First-principles data

When scission of surface-bound CHOH into surface-bound CH and OH on the Co/Si termination of CoSi2(110) is calculated with optB88-vdW//rev-vdW-DF2 (remark: not checked against measurements), the Δ_rE for separately adsorbed species is -1.31 eV.